Simulation summary

Crystal; System; Method; Remark; Result
bare Ru(0001); reaction Ru(PhEt)(Et-chd) → Ru(PhEt)* + Et-chd* (Ru(PhEt)(Et-chd) = (1-ethyl-1,4-cyclohexadiene)(ethylbenzene)ruthenium), 1.01 nm² cell; r2SCAN+rVV10; "this method missed its lab check on barriers; a higher saddle may lie on the way"; ETS relative to the separated reactants -2.11 eV
amorphous SiO₂ film surface with an areal OH density of 4.1/nm²; "reaction O-[C3H9Si]* + Ta(NMe2)5 → O-Ta(NMe2)4* + [C3H9Si]NMe2 (Ta(NMe2)5 = pentakis(dimethylamido)tantalum) at a full inhibitor layer of (dimethylamino)trimethylsilane (bound by SiMe3(NMe2) + H* → SiC3H9* + C2H7N; 2.8 per nm²), lateral cell area: 1.45 nm²"; optB88-vdW//r2SCAN+rVV10; "not checked against measurements; from a constrained structure, not a true saddle; one patch of a glass that a learned potential made; the slab has a lower form"; "ETS relative to the separated reactants 2.60 eV; barrier height measured from the adsorbed state 3.54 eV"
amorphous Al2O3 with 7.2 OH per nm²; "reaction O-H* + AlMe3 → O-AlMe2* + CH4 (AlMe3 = trimethylaluminium) at a full inhibitor layer of bis(dimethylamino)dimethylsilane (bound by SiMe2(NMe2)2 + H* → SiC4H12N* + C2H7N; 1.8 per nm²), 1.11 nm² cell"; r2SCAN+rVV10; "not checked against measurements; one patch of a glass that a learned potential made; the slab has a lower form"; "ETS relative to the separated reactants -0.61 eV; barrier height measured from the adsorbed state 1.09 eV; ETS(inhibited) − ETS(uninhibited), each at its best site 0.92 eV; reaction energy from the separated reactants to the adsorbed products -2.63 eV; ΔEr for non-interacting reactants going to non-interacting products -2.41 eV"
a-Si₃N₄ with 4.3 NH₂/nm² and 4.3 NH/nm²; "reaction N-H* + Ru(tmm)(CO)3 → N-Ru(CO)3(tmm·H)* (Ru(tmm)(CO)3 = tricarbonyl(trimethylenemethane)ruthenium) at a full inhibitor layer of 1,2,4-triazole (bound by triazole + NH2* → C2H2N3* + NH3; 3.4 per nm²), less one molecule per cell,, lateral cell area: 1.16 nm²"; rev-vdW-DF2//r2SCAN+rVV10; "not checked against measurements; its edge-sharing tetrahedra may be unusually reactive; one patch of a glass that a learned potential made; the slab has a lower form"; "ETS relative to the separated reactants 1.17 eV; barrier height measured from the adsorbed state 1.86 eV; ETS(inhibited) − ETS(uninhibited), each at its best site 0.78 eV; reaction energy from the separated reactants to the adsorbed products 0.47 eV"
amorphous HfO₂ film surface with an areal OH density of 6.7/nm²; "reaction O-H* + MoO2Cl2 → O-MoO2Cl* + HCl at a full inhibitor layer of (dimethylamino)trimethylsilane (bound by SiMe3(NMe2) + H* → SiC3H9* + C2H7N; 2.5 per nm²), less one molecule per cell,, lateral cell area: 1.19 nm²"; rev-vdW-DF2//r2SCAN+rVV10; "not checked against measurements; one patch of a glass that a learned potential made"; "ETS relative to the separated reactants -0.54 eV; barrier height measured from the adsorbed state 0.68 eV; ETS(inhibited) − ETS(uninhibited), each at its best site 0.26 eV; reaction energy from the separated reactants to the adsorbed products -0.94 eV; ΔEr for non-interacting reactants going to non-interacting products -0.57 eV"
bare W(110) surface; "reaction HfCpCl3 → C5H4Cl3Hf* + H* (by C-H scission; HfCpCl3 = trichloro(cyclopentadienyl)hafnium), lateral cell area: 1.13 nm²"; rev-vdW-DF2//r2SCAN+rVV10; "r2SCAN+rVV10 missed its lab check on barriers; a lower path may exist"; ETS relative to the separated reactants -2.45 eV
bare TiN(100); "reaction MoF6 → MoF6* (between the inhibitors) at a full inhibitor layer of ethanol (bound by EtOH → C2H5O* + ½ H2; 6.7 per nm²), 1.78 nm² cell"; rev-vdW-DF2//r2SCAN+rVV10; "not checked against measurements; the top may be a constrained point on the way into the layer"; ETS relative to the separated reactants -0.02 eV
amorphous hydrogenated carbon (a-C:H) containing 36 at.% hydrogen (C₉₆H₅₄ model); reaction C=C + H2O → C(OH)-CH of one molecule with one C=C bond, at one 1.37 Å bond picked for a low product, with the attacked C bonded to 1 H and 2 C, and the double bond's other C to 3 C at angles of 108° and 127° to the bond; r2SCAN on r2SCAN+rVV10 geometries; "barely checked against measurements; the glass is a bond-switching model; probably about 0.2 eV too low, to judge by coupled cluster on molecules"; "TS energy (relative to the isolated molecule and bare glass) 2.56 eV; E_act with respect to the molecule's most favorable state next to the bond 2.76 eV"